Relaxed structures from a DFT study of Zr on Ge's site in GeSi3 (P-4m2)

They can include metastable forms and reference structures, such as a clean host or a free molecule. Learned potentials proposed many of the starting structures, and made any amorphous part.

A periodic cell (Ge11Si36Zr, charge -1, atomic moments summing to 0.5 μB), relaxed in r2SCAN with forces of up to 0.24 eV/Å left:
48
Lattice="-3.8855 -7.7711 -5.4926 3.8855 -7.7711 5.4926 -7.7711 3.8855 5.4926" pbc="T T T"
Zr -3.591 -7.051 -4.79
Si -1.986 -9.752 -2.76
Si -5.882 -6.002 -2.818
Si -1.964 -11.697 -1.455
Si -5.825 -3.99 -1.494
Si -5.863 -7.875 -1.416
Si -1.942 -7.804 -1.431
Si -1.951 -3.871 -1.406
Ge -7.829 -3.92 -0.06
Ge -3.894 -7.79 -0.043
Ge -3.916 -3.915 -0.011
Ge -0.014 -3.835 0.015
Si -3.863 -9.74 1.334
Si -7.764 -1.966 1.34
Si 0.046 -9.768 1.392
Si -3.894 -5.854 1.377
Si -7.819 -5.846 1.376
Si 0.009 -5.821 1.375
Si -3.89 -1.962 1.385
Si -0.039 -1.858 1.358
Si -0.027 -12.497 2.141
Si -5.792 -9.753 2.67
Si -1.932 -9.783 2.698
Si -1.941 -5.89 2.719
Si -5.847 -5.83 2.693
Si -1.943 -2.04 2.742
Si -5.836 -1.945 2.719
Si 1.97 -9.651 2.818
Si 1.942 -5.895 2.758
Si -9.632 -1.943 2.762
Si -5.779 -7.796 3.976
Si -5.837 -3.898 4.048
Si -5.988 -11.636 4.075
Si -1.931 -7.84 4.051
Si -1.972 -3.965 4.076
Si -5.866 0.004 4.066
Si 2.16 -7.714 4.27
Ge -7.728 -7.822 5.339
Ge 0.033 -7.81 5.435
Ge -3.887 -7.784 5.459
Ge -7.764 -3.891 5.485
Ge -3.91 -3.923 5.487
Ge -0.004 -3.93 5.464
Ge -3.928 -0.03 5.481
Si -0.058 -5.88 6.85
Si -3.922 -5.857 6.89
Si -3.902 -1.967 6.877
Si -1.977 -5.816 8.229

A periodic cell (Ge11Si36Zr, charge -1, atomic moments summing to 0.5 μB), relaxed in r2SCAN with forces of up to 0.18 eV/Å left:
48
Lattice="-3.8855 -7.7711 -5.4926 3.8855 -7.7711 5.4926 -7.7711 3.8855 5.4926" pbc="T T T"
Si -1.971 -9.756 -2.758
Si -5.853 -5.984 -2.736
Si -1.968 -11.724 -1.461
Si -5.847 -7.88 -1.374
Si -1.927 -7.829 -1.415
Si -5.81 -3.979 -1.436
Si -1.946 -3.923 -1.441
Ge -3.871 -7.795 -0.008
Ge -7.787 -3.915 -0.037
Ge -3.874 -3.911 -0.003
Ge -0.021 -3.76 0.008
Zr -0.33 -14.69 0.439
Si 0.011 -9.802 1.325
Si -0.004 -5.776 1.338
Si 0 -1.736 1.346
Si -3.862 -9.743 1.379
Si -7.79 -5.839 1.398
Si -3.87 -5.846 1.392
Si -7.73 -1.977 1.357
Si -3.851 -1.969 1.409
Si 0.012 -12.533 2.135
Si -5.794 -9.781 2.731
Si -1.909 -9.8 2.714
Si -1.916 -5.875 2.727
Si -5.819 -5.825 2.708
Si -9.641 -2.02 2.723
Si -1.894 -2.021 2.748
Si -5.809 -1.935 2.735
Si 2.007 -7.862 3.992
Si -5.754 -7.793 3.981
Si -1.904 -7.837 4.048
Si -1.941 -3.951 4.082
Si -5.819 -3.89 4.059
Si -5.85 0.013 4.092
Si -6.011 -11.602 4.251
Ge -7.719 -7.837 5.319
Ge -3.851 -7.795 5.459
Ge 0.049 -7.807 5.475
Ge -7.753 -3.878 5.484
Ge -3.884 -3.917 5.487
Ge 0.015 -3.921 5.49
Ge -3.913 -0.027 5.513
Si -3.861 -5.859 6.882
Si -0.027 -5.854 6.902
Si -3.878 -1.974 6.894
Si -5.839 -5.907 8.163
Si -5.852 -2.004 8.193
Si -1.969 -5.771 8.317

A periodic cell (Ge11Si36Zr), relaxed in r2SCAN with forces of up to 0.15 eV/Å left:
48
Lattice="-3.8855 -7.7711 -5.4926 3.8855 -7.7711 5.4926 -7.7711 3.8855 5.4926" pbc="T T T"
Zr -3.797 -7.734 -5.312
Si -1.936 -9.732 -2.669
Si -5.892 -5.78 -2.667
Si -1.926 -5.755 -2.665
Si -1.942 -11.676 -1.366
Si -5.848 -7.758 -1.378
Si -1.949 -7.742 -1.395
Si -5.885 -3.849 -1.342
Si -1.957 -3.833 -1.336
Ge -3.898 -11.649 0.015
Ge -3.886 -7.739 -0.004
Ge -0.019 -7.75 0.017
Ge -7.837 -3.857 0.046
Ge -3.914 -3.869 0.042
Ge -0.001 -3.863 0.008
Si -3.873 -9.681 1.371
Si -0.02 -9.694 1.394
Si -7.812 -5.826 1.417
Si -3.902 -5.818 1.42
Si -0.02 -5.813 1.393
Si -7.814 -1.902 1.418
Si -3.905 -1.927 1.423
Si -0.025 -13.351 1.616
Si -0.035 -2.121 1.6
Si -5.812 -9.667 2.687
Si 1.911 -9.737 2.735
Si 1.916 -5.8 2.732
Si -1.959 -9.71 2.754
Si -5.855 -5.817 2.752
Si -1.954 -5.814 2.759
Si -2.011 -1.97 2.835
Si -5.858 -1.928 2.753
Si -5.757 -11.649 3.917
Si 1.906 -7.771 4.007
Si -5.836 -7.77 4.076
Si -1.946 -7.767 4.083
Si -5.852 -3.876 4.095
Si -1.992 -3.907 4.148
Si -5.842 0.019 4.08
Ge -3.895 -7.762 5.479
Ge 0.01 -7.778 5.479
Ge -7.769 -7.748 5.491
Ge -3.93 -3.9 5.531
Ge -3.916 0.012 5.502
Si -3.917 -5.85 6.899
Si 0.009 -5.838 6.87
Si -3.907 -1.93 6.891
Si -1.932 -5.86 8.18

A periodic cell (Ge11Si36Zr, charge -1, atomic moments summing to 0.4 μB), relaxed in r2SCAN:
48
Lattice="-3.8855 -7.7711 -5.4926 3.8855 -7.7711 5.4926 -7.7711 3.8855 5.4926" pbc="T T T"
Si -1.916 -9.739 -2.688
Si -5.848 -5.801 -2.7
Si -1.902 -5.773 -2.685
Si -1.935 -11.694 -1.398
Si -5.819 -7.769 -1.403
Si -1.923 -7.755 -1.419
Si -5.823 -3.868 -1.369
Si -1.915 -3.842 -1.374
Ge -0.009 -11.701 0.003
Ge -7.762 -7.771 0.004
Ge -3.86 -7.75 -0.02
Ge -0.011 -7.766 0.007
Ge -7.747 -3.874 0.034
Ge -3.863 -3.88 0.018
Si -0.022 -9.735 1.343
Si -0.023 -5.808 1.35
Si -3.866 -9.695 1.358
Si -7.781 -5.835 1.41
Si -3.889 -5.829 1.406
Si -7.779 -1.924 1.412
Si -3.879 -1.942 1.409
Si 0.012 -2.012 1.538
Si 0.016 -13.502 1.562
Si 1.899 -9.765 2.686
Si -5.795 -9.692 2.696
Si -1.941 -9.722 2.738
Si -1.942 -5.832 2.746
Si 1.897 -5.802 2.694
Si -5.837 -5.838 2.756
Si -1.959 -1.968 2.794
Si -5.829 -1.933 2.754
Si -5.653 -11.662 3.939
Si 1.776 -7.791 3.903
Si -5.842 -7.79 4.079
Si -1.962 -7.783 4.073
Si -5.842 -3.886 4.086
Si -1.975 -3.909 4.113
Si -5.816 0.012 4.083
Ge -3.898 -7.777 5.478
Ge -0.019 -7.794 5.466
Ge -3.909 -3.906 5.515
Ge -0.002 -3.896 5.489
Ge -7.754 0.049 5.501
Si -3.895 -5.852 6.892
Si 0.025 -5.857 6.859
Si -3.894 -1.947 6.889
Si -1.906 -5.86 8.189
Zr -3.895 -3.859 10.923

A periodic cell (Ge11Si36Zr, charge -1, atomic moments summing to 1.4 μB), relaxed in r2SCAN with forces of up to 0.13 eV/Å left:
48
Lattice="-3.8855 -7.7711 -5.4926 3.8855 -7.7711 5.4926 -7.7711 3.8855 5.4926" pbc="T T T"
Si -1.986 -9.756 -2.792
Si -5.892 -5.98 -2.777
Si -1.973 -11.699 -1.47
Si -5.805 -3.976 -1.456
Si -5.844 -7.881 -1.405
Si -1.942 -7.83 -1.437
Si -1.889 -3.895 -1.406
Ge -7.798 -3.93 -0.067
Ge -3.877 -7.811 -0.028
Ge -3.856 -3.922 -0.03
Zr -0.065 -14.798 0.502
Si -7.739 -1.984 1.341
Si -0.011 -1.815 1.32
Si -3.885 -9.753 1.361
Si 0.025 -9.759 1.363
Si -7.794 -5.855 1.371
Si -3.882 -5.863 1.366
Si 0.005 -5.814 1.364
Si -3.867 -1.978 1.378
Si -0.01 -12.658 2.036
Si -5.804 -9.793 2.731
Si -1.935 -9.788 2.702
Si -1.94 -5.877 2.719
Si 1.92 -5.905 2.737
Si -5.83 -5.839 2.697
Si -9.63 -1.99 2.744
Si -5.818 -1.962 2.717
Si -1.908 -2.03 2.716
Si -5.774 -7.801 3.995
Si -1.926 -7.835 4.044
Si 2.036 -7.803 4.123
Si -5.827 -3.908 4.059
Si -1.962 -3.948 4.074
Si -5.829 -0.015 4.064
Si -5.967 -11.67 4.167
Ge -7.753 -7.782 5.334
Ge 0.026 -7.82 5.443
Ge -3.871 -7.803 5.455
Ge -7.769 -3.886 5.473
Ge -3.894 -3.929 5.488
Ge -0.002 -3.932 5.468
Ge -3.901 -0.053 5.497
Ge -7.746 0.066 5.504
Si -3.895 -5.872 6.878
Si -0.057 -5.879 6.862
Si -3.892 -1.99 6.9
Si -5.822 -5.852 8.236
Si -1.968 -5.814 8.259

A periodic cell (Ge11Si36Zr, charge -2), relaxed in r2SCAN with forces of up to 0.13 eV/Å left:
48
Lattice="-3.8855 -7.7711 -5.4926 3.8855 -7.7711 5.4926 -7.7711 3.8855 5.4926" pbc="T T T"
Si -1.931 -9.735 -2.693
Si -5.832 -5.802 -2.714
Si -1.925 -5.788 -2.701
Si -1.947 -11.692 -1.415
Si -5.821 -7.762 -1.411
Si -1.942 -7.757 -1.429
Si -5.825 -3.865 -1.383
Si -1.926 -3.852 -1.396
Ge -0.025 -11.716 -0.002
Ge -7.758 -7.767 0.012
Ge -0.033 -7.77 0.003
Ge -3.867 -7.745 -0.015
Ge -7.746 -3.868 0.022
Ge -3.867 -3.883 0.014
Si -0.036 -9.745 1.32
Si -0.028 -5.804 1.325
Si -3.868 -9.684 1.362
Si -7.79 -5.824 1.406
Si -3.889 -5.83 1.411
Si -7.784 -1.929 1.412
Si -3.879 -1.95 1.414
Si 0.007 -13.591 1.501
Si 0.004 -1.961 1.512
Si 1.871 -9.785 2.675
Si -5.801 -9.682 2.697
Si -1.938 -9.71 2.746
Si 1.877 -5.782 2.677
Si -5.845 -5.842 2.756
Si -1.935 -5.833 2.752
Si -1.951 -1.965 2.794
Si -5.832 -1.928 2.757
Si 1.666 -7.788 3.83
Si -5.653 -11.648 3.934
Si -5.851 -7.784 4.079
Si -1.974 -7.777 4.089
Si -5.865 -3.886 4.078
Si -1.986 -3.908 4.108
Si -5.815 0.013 4.084
Ge -3.917 -7.771 5.49
Ge -0.046 -7.794 5.493
Ge -3.928 -3.906 5.51
Ge -0.005 -3.887 5.487
Ge -7.766 0.053 5.495
Si -3.908 -5.839 6.899
Si 0.022 -5.849 6.863
Si -3.903 -1.952 6.885
Si -1.909 -5.854 8.196
Zr -3.978 -3.901 10.797

A periodic cell (Ge23Si72Zr, charge +1, atomic moments summing to 0.6 μB), relaxed in r2SCAN:
96
Lattice="7.7711 0 -10.9852 3.8855 11.6566 -5.4926 7.7711 3.8855 10.9852" pbc="T T T"
Si 13.586 11.675 -12.376
Si 9.697 7.739 -12.337
Si 9.707 11.673 -12.349
Ge 11.651 7.774 -10.963
Ge 11.651 11.666 -10.96
Si 11.661 5.831 -9.557
Si 7.812 9.697 -9.596
Si 11.662 9.721 -9.563
Si 7.638 2.121 -9.518
Si 7.775 5.866 -9.545
Si 15.591 13.62 -9.518
Si 9.66 1.971 -8.238
Si 9.72 5.831 -8.211
Si 9.722 9.695 -8.217
Si 13.598 9.716 -8.224
Si 5.962 11.68 -7.2
Si 5.821 3.917 -6.855
Si 9.72 3.895 -6.859
Si 5.845 7.765 -6.875
Si 9.741 7.76 -6.851
Si 13.592 7.774 -6.885
Si 9.71 11.651 -6.893
Si 13.594 11.662 -6.881
Ge 3.873 0 -5.471
Ge 7.77 3.889 -5.469
Ge 11.665 3.885 -5.452
Ge 7.782 7.758 -5.474
Ge 7.741 11.667 -5.508
Ge 11.645 11.655 -5.477
Ge 15.536 11.658 -5.476
Ge 11.682 7.748 -5.438
Zr 4.629 11.589 -5.016
Si 3.928 1.968 -4.111
Si 7.794 1.952 -4.058
Si 3.892 5.783 -4.051
Si 7.796 5.823 -4.057
Si 7.746 9.709 -4.089
Si 11.645 9.717 -4.072
Si 15.531 9.713 -4.081
Si 11.638 13.601 -4.075
Si 15.517 13.609 -4.081
Si 11.717 5.806 -4.014
Si 3.748 9.438 -3.92
Si 5.838 1.951 -2.73
Si 9.741 1.953 -2.719
Si 5.842 5.819 -2.729
Si 9.743 5.82 -2.719
Si 5.804 9.7 -2.718
Si 9.693 9.717 -2.738
Si 13.589 9.71 -2.737
Si 17.477 9.725 -2.743
Si 13.58 13.599 -2.736
Si 13.669 5.758 -2.641
Si 17.376 13.581 -2.643
Si 1.957 3.907 -1.386
Si 5.862 3.883 -1.373
Si 9.796 3.887 -1.361
Si 5.828 7.751 -1.372
Si 9.713 7.772 -1.389
Si 13.597 7.768 -1.397
Si 9.696 11.657 -1.397
Si 13.588 11.654 -1.395
Si 13.956 3.869 -1.167
Ge 3.899 3.901 0.008
Ge 7.821 3.886 0.017
Ge 11.8 3.886 0.002
Ge 7.775 7.773 0.019
Ge 11.656 7.774 0.013
Ge 15.537 7.862 -0.008
Ge 7.773 11.683 0.027
Ge 11.64 11.652 -0.003
Ge 15.523 11.653 0.012
Si 3.851 1.956 1.408
Si 7.77 5.827 1.421
Si 11.646 5.825 1.409
Si 7.764 9.726 1.41
Si 11.649 9.72 1.411
Si 11.648 13.588 1.401
Si 13.623 13.53 2.676
Si 5.804 1.94 2.753
Si 5.831 5.824 2.764
Si 9.712 5.827 2.755
Si 13.525 5.866 2.82
Si 9.705 9.718 2.75
Si 13.59 9.717 2.756
Si 9.774 13.654 2.836
Si 5.818 3.883 4.108
Si 9.709 3.888 4.1
Si 9.706 7.776 4.092
Si 9.7 11.658 4.095
Ge 7.771 3.88 5.501
Ge 7.761 7.777 5.492
Ge 11.645 7.786 5.491
Ge 11.646 11.57 5.479
Si 7.76 5.838 6.889
Si 9.74 5.932 8.152

A periodic cell (Ge23Si72Zr), relaxed in r2SCAN:
96
Lattice="7.7711 0 -10.9852 3.8855 11.6566 -5.4926 7.7711 3.8855 10.9852" pbc="T T T"
Si 9.698 7.731 -12.353
Si 9.715 11.658 -12.379
Si 13.589 11.668 -12.388
Ge 11.654 7.77 -10.973
Ge 7.777 11.654 -10.978
Ge 11.654 11.658 -10.975
Si 11.665 5.825 -9.574
Si 7.778 5.867 -9.558
Si 7.813 9.686 -9.618
Si 11.663 9.715 -9.571
Si 7.648 2.177 -9.496
Si 15.602 13.616 -9.527
Si 9.679 1.979 -8.23
Si 5.829 5.83 -8.239
Si 9.727 5.829 -8.223
Si 9.721 9.7 -8.227
Si 13.605 9.719 -8.234
Si 13.633 13.609 -8.222
Si 5.891 11.655 -7.184
Si 5.817 3.922 -6.863
Si 9.731 3.898 -6.86
Si 5.84 7.764 -6.892
Si 9.739 7.761 -6.867
Si 13.599 7.774 -6.895
Si 9.71 11.66 -6.906
Si 13.603 11.66 -6.889
Ge 7.773 3.886 -5.478
Ge 11.68 3.89 -5.455
Ge 7.779 7.761 -5.487
Ge 11.683 7.751 -5.454
Ge 7.734 11.656 -5.537
Ge 11.649 11.656 -5.491
Ge 15.549 11.657 -5.485
Zr 4.633 11.656 -4.988
Si 7.8 1.943 -4.074
Si 3.93 1.966 -4.131
Si 3.892 5.783 -4.07
Si 7.797 5.823 -4.073
Si 7.737 9.713 -4.102
Si 11.648 9.714 -4.087
Si 15.54 9.71 -4.092
Si 11.643 13.597 -4.084
Si 15.53 13.602 -4.084
Si 11.724 5.811 -4.022
Si 3.751 9.489 -4.006
Si 9.693 9.716 -2.753
Si 13.595 9.716 -2.75
Si 5.844 1.954 -2.748
Si 1.943 5.823 -2.747
Si 5.845 5.824 -2.739
Si 9.746 5.819 -2.729
Si 13.678 5.762 -2.65
Si 5.79 9.694 -2.738
Si 13.587 13.6 -2.745
Si 17.41 13.555 -2.668
Si 1.962 3.887 -1.404
Si 5.868 3.887 -1.39
Si 9.805 3.886 -1.372
Si 5.829 7.761 -1.387
Si 9.722 7.771 -1.403
Si 13.6 7.773 -1.413
Si 9.705 11.652 -1.409
Si 13.598 11.655 -1.406
Si 13.96 3.88 -1.172
Ge 3.905 3.89 -0.004
Ge 7.826 3.881 0.006
Ge 11.807 3.883 0
Ge 7.779 7.767 0.004
Ge 11.666 7.771 0.007
Ge 15.545 7.874 -0.026
Ge 15.538 11.642 -0.002
Ge 7.781 11.68 0.016
Ge 11.65 11.65 -0.013
Si 3.853 1.942 1.389
Si 7.77 5.822 1.407
Si 11.646 5.822 1.406
Si 7.768 9.715 1.396
Si 11.656 9.716 1.401
Si 11.658 13.583 1.392
Si 5.805 1.937 2.743
Si 9.708 5.826 2.748
Si 9.71 9.717 2.738
Si 13.641 13.526 2.66
Si 5.832 5.825 2.755
Si 13.529 5.871 2.818
Si 9.788 13.661 2.833
Si 5.827 3.88 4.095
Si 9.717 3.884 4.094
Si 9.713 7.774 4.082
Si 9.713 11.656 4.08
Ge 7.777 3.881 5.495
Ge 7.77 7.773 5.484
Ge 11.653 7.781 5.485
Ge 11.655 11.557 5.473
Si 7.772 5.836 6.886
Si 9.758 5.896 8.148

A periodic cell (Ge23Si72Zr), relaxed in r2SCAN:
96
Lattice="7.7711 0 -10.9852 3.8855 11.6566 -5.4926 7.7711 3.8855 10.9852" pbc="T T T"
Si 9.684 9.689 -13.68
Si 9.706 7.752 -12.358
Si 9.716 11.66 -12.37
Si 13.59 11.652 -12.387
Ge 7.778 3.926 -10.984
Ge 7.771 7.765 -10.979
Ge 11.661 7.768 -10.973
Ge 7.774 11.655 -10.972
Ge 11.659 11.653 -10.975
Si 7.773 5.845 -9.565
Si 11.658 5.83 -9.568
Si 7.786 9.702 -9.597
Si 11.66 9.716 -9.57
Si 15.53 13.578 -9.597
Si 7.779 2.097 -9.447
Si 5.852 9.683 -8.271
Si 5.808 1.967 -8.19
Si 9.743 1.97 -8.189
Si 5.831 5.827 -8.231
Si 9.717 5.825 -8.225
Si 9.713 9.718 -8.236
Si 13.605 9.712 -8.234
Si 13.604 13.594 -8.231
Si 5.968 11.656 -7.017
Si 5.819 3.906 -6.863
Si 5.838 7.769 -6.886
Si 9.708 7.779 -6.896
Si 13.599 7.773 -6.892
Si 9.735 11.655 -6.876
Si 13.608 11.656 -6.886
Si 9.74 3.904 -6.85
Ge 3.882 3.892 -5.477
Ge 7.777 3.884 -5.479
Ge 11.676 3.896 -5.459
Ge 7.777 7.763 -5.482
Ge 11.648 7.786 -5.506
Ge 7.797 11.655 -5.473
Ge 11.674 11.654 -5.481
Ge 15.547 11.65 -5.484
Zr 19.41 15.524 -5.473
Si 7.773 1.942 -4.077
Si 3.905 1.957 -4.098
Si 3.886 5.816 -4.075
Si 7.775 5.826 -4.072
Si 11.648 5.864 -4.094
Si 7.772 9.706 -4.079
Si 11.661 9.715 -4.08
Si 15.544 9.71 -4.079
Si 11.658 13.6 -4.08
Si 15.544 13.596 -4.08
Si 3.884 9.541 -3.94
Si 1.966 1.97 -2.777
Si 13.586 5.864 -2.775
Si 5.832 1.937 -2.733
Si 1.946 5.826 -2.739
Si 5.83 5.824 -2.733
Si 9.718 5.828 -2.733
Si 5.857 9.676 -2.7
Si 9.716 9.706 -2.741
Si 13.602 9.71 -2.738
Si 9.715 13.596 -2.74
Si 13.601 13.595 -2.739
Si 13.446 3.886 -1.538
Si 1.948 3.889 -1.394
Si 5.82 3.884 -1.392
Si 9.691 3.884 -1.39
Si 5.854 7.75 -1.359
Si 9.717 7.769 -1.387
Si 13.602 7.775 -1.388
Si 9.709 11.653 -1.401
Si 13.597 11.655 -1.394
Ge 3.883 3.887 0.009
Ge 7.758 3.883 0.012
Ge 11.626 3.881 0.012
Ge 7.79 7.753 0.032
Ge 11.66 7.773 0.009
Ge 7.758 11.64 -0.013
Ge 11.65 11.654 0
Si 3.886 1.952 1.416
Si 7.783 5.82 1.429
Si 11.667 5.833 1.412
Si 7.775 9.714 1.411
Si 11.659 9.72 1.412
Si 11.659 13.6 1.401
Si 9.694 13.559 2.711
Si 5.832 5.822 2.757
Si 9.729 5.819 2.759
Si 9.716 9.709 2.752
Si 5.831 3.884 4.103
Si 9.725 3.882 4.101
Si 9.717 7.77 4.098
Si 9.712 11.65 4.099
Ge 7.779 3.886 5.495
Ge 7.772 7.771 5.492
Ge 11.658 11.615 5.488
Si 7.776 5.835 6.895

A periodic cell (Ge11Si36Zr, charge +2), relaxed in HSE06 with forces of up to 0.12 eV/Å left:
48
Lattice="-3.8855 -7.7711 -5.4926 3.8855 -7.7711 5.4926 -7.7711 3.8855 5.4926" pbc="T T T"
Si -5.766 -5.887 -2.783
Si -1.906 -9.692 -2.68
Si -1.952 -11.638 -1.369
Si -5.844 -7.753 -1.358
Si -1.942 -7.736 -1.383
Si -5.763 -3.909 -1.433
Si -1.999 -3.882 -1.426
Ge -3.891 -11.601 0.02
Ge 0.003 -7.762 0.005
Ge -3.879 -7.72 0.006
Ge -7.677 -3.863 0.015
Ge -3.885 -3.86 0.034
Ge -0.046 -3.913 0.032
Ge -7.775 -7.717 0.053
Si 0.018 -13.841 1.264
Si -3.852 -9.651 1.387
Si -0.043 -9.745 1.389
Si -7.768 -5.78 1.435
Si -3.901 -5.8 1.422
Si -7.743 -1.909 1.416
Si -3.885 -1.908 1.431
Si -0.029 -5.844 1.463
Si -0.03 -1.856 1.623
Si 1.88 -9.692 2.744
Si -5.782 -9.597 2.717
Si 1.928 -5.752 2.73
Si -9.724 -1.99 2.676
Si -1.944 -9.711 2.773
Si -5.829 -5.753 2.778
Si -1.979 -5.806 2.785
Si -5.829 -1.879 2.776
Si -2.003 -1.954 2.851
Si -1.962 -7.753 4.107
Si -5.828 -7.697 4.105
Si -5.82 -3.821 4.122
Si -5.82 0.078 4.126
Si -5.738 -11.415 4.17
Si 1.866 -7.602 4.151
Si -1.969 -3.901 4.161
Zr -7.726 2.57 4.568
Ge -7.762 -7.886 5.485
Ge -3.898 -7.75 5.517
Ge -0.058 -7.743 5.535
Ge -3.902 -3.847 5.553
Si -3.898 -5.801 6.922
Si 0.051 -5.77 6.897
Si -3.879 -1.899 6.924
Si -1.887 -5.752 8.223

A periodic cell (Ge11Si36Zr, charge +1, net moment 1 μB), relaxed in HSE06 with forces of up to 0.12 eV/Å left:
48
Lattice="-3.8855 -7.7711 -5.4926 3.8855 -7.7711 5.4926 -7.7711 3.8855 5.4926" pbc="T T T"
Si -2.02 -9.755 -2.766
Si -2 -5.792 -2.775
Si -5.946 -5.819 -2.697
Si -1.969 -7.767 -1.453
Si -1.977 -11.697 -1.406
Si -5.865 -7.792 -1.397
Si -5.913 -3.873 -1.38
Si -2.001 -3.885 -1.39
Ge -3.892 -7.764 -0.05
Ge -0.018 -7.791 -0.02
Ge -7.891 -3.883 -0.037
Ge -3.948 -3.898 0.002
Zr -10.952 -3.902 0.55
Si -3.856 -9.695 1.343
Si -7.848 -5.846 1.373
Si -3.913 -5.848 1.389
Si -7.841 -1.928 1.369
Si -3.938 -1.949 1.386
Si -0.154 -13.326 1.501
Si 0.035 -9.68 1.455
Si 0.025 -5.911 1.455
Si -0.181 -2.234 1.484
Si -5.813 -9.664 2.622
Si -1.948 -9.718 2.733
Si -1.958 -5.858 2.736
Si -5.875 -5.834 2.71
Si -5.886 -1.97 2.712
Si 1.989 -9.663 2.831
Si 1.988 -5.936 2.83
Si -2.07 -2.008 2.816
Si -5.836 -11.664 3.801
Si -5.825 -7.78 4.044
Si -1.875 -7.791 4.093
Si -1.999 -3.953 4.135
Si -5.856 -3.906 4.067
Si -5.865 -0.027 4.051
Si 2.32 -7.808 4.342
Ge -3.871 -7.785 5.436
Ge 0.148 -7.814 5.425
Ge -7.772 -7.672 5.436
Ge -7.8 -0.135 5.45
Ge -3.94 -3.929 5.506
Ge -0.028 -3.908 5.49
Ge -3.941 -0.021 5.468
Si -0.013 -5.894 6.834
Si -3.936 -5.885 6.88
Si -3.927 -1.958 6.874
Si -1.953 -5.905 8.132

A periodic cell (Ge11Si36Zr), relaxed in HSE06 with forces of up to 0.12 eV/Å left:
48
Lattice="-3.8855 -7.7711 -5.4926 3.8855 -7.7711 5.4926 -7.7711 3.8855 5.4926" pbc="T T T"
Si -2.019 -9.723 -2.743
Si -5.947 -5.782 -2.66
Si -2.009 -5.756 -2.741
Si -1.953 -11.663 -1.397
Si -5.856 -7.761 -1.379
Si -1.964 -7.735 -1.44
Si -1.984 -3.855 -1.364
Si -5.908 -3.844 -1.356
Ge -3.895 -11.649 0.015
Ge -0.025 -7.761 0.017
Ge -3.883 -7.728 -0.021
Ge -0.018 -3.961 0.005
Ge -3.938 -3.871 0.034
Ge -7.875 -3.848 0.003
Zr -10.935 -3.867 0.542
Si -3.843 -9.667 1.356
Si -7.84 -5.816 1.394
Si -3.902 -5.817 1.42
Si -7.845 -1.898 1.397
Si -3.932 -1.919 1.409
Si -0.167 -13.353 1.51
Si 0.05 -9.66 1.461
Si 0.039 -5.867 1.458
Si -0.196 -2.137 1.491
Si -5.796 -9.632 2.644
Si -5.87 -5.809 2.743
Si -5.884 -1.938 2.743
Si -1.933 -9.692 2.755
Si -1.939 -5.828 2.767
Si 1.991 -9.639 2.864
Si 1.994 -5.905 2.857
Si -2.071 -1.986 2.856
Si -5.809 -11.639 3.812
Si -5.821 -7.758 4.073
Si -1.865 -7.767 4.11
Si -5.857 -3.876 4.096
Si -5.86 0.012 4.074
Si -2.001 -3.923 4.165
Si 2.329 -7.778 4.344
Ge 0.16 -7.793 5.448
Ge -3.861 -7.757 5.467
Ge -7.765 -7.664 5.484
Ge -3.941 -3.904 5.547
Ge -3.93 0.008 5.494
Si 0.005 -5.865 6.84
Si -3.931 -5.858 6.907
Si -3.917 -1.926 6.897
Si -1.932 -5.88 8.142

A periodic cell (Ge11Si36Zr, charge -1, net moment 1 μB), relaxed in HSE06:
48
Lattice="-3.8855 -7.7711 -5.4926 3.8855 -7.7711 5.4926 -7.7711 3.8855 5.4926" pbc="T T T"
Si -1.916 -9.739 -2.688
Si -5.848 -5.801 -2.7
Si -1.902 -5.773 -2.685
Si -1.935 -11.694 -1.398
Si -5.819 -7.769 -1.403
Si -1.923 -7.755 -1.419
Si -5.823 -3.868 -1.369
Si -1.915 -3.842 -1.374
Ge -0.009 -11.701 0.003
Ge -7.762 -7.771 0.004
Ge -3.86 -7.75 -0.02
Ge -0.011 -7.766 0.007
Ge -7.747 -3.874 0.034
Ge -3.863 -3.88 0.018
Si -0.022 -9.735 1.343
Si -0.023 -5.808 1.35
Si -3.866 -9.695 1.358
Si -7.781 -5.835 1.41
Si -3.889 -5.829 1.406
Si -7.779 -1.924 1.412
Si -3.879 -1.942 1.409
Si 0.012 -2.012 1.538
Si 0.016 -13.502 1.562
Si 1.899 -9.765 2.686
Si -5.795 -9.692 2.696
Si -1.941 -9.722 2.738
Si -1.942 -5.832 2.746
Si 1.897 -5.802 2.694
Si -5.837 -5.838 2.756
Si -1.959 -1.968 2.794
Si -5.829 -1.933 2.754
Si -5.653 -11.662 3.939
Si 1.776 -7.791 3.903
Si -5.842 -7.79 4.079
Si -1.962 -7.783 4.073
Si -5.842 -3.886 4.086
Si -1.975 -3.909 4.113
Si -5.816 0.012 4.083
Ge -3.898 -7.777 5.478
Ge -0.019 -7.794 5.466
Ge -3.909 -3.906 5.515
Ge -0.002 -3.896 5.489
Ge -7.754 0.049 5.501
Si -3.895 -5.852 6.892
Si 0.025 -5.857 6.859
Si -3.894 -1.947 6.889
Si -1.906 -5.86 8.189
Zr -3.895 -3.859 10.923
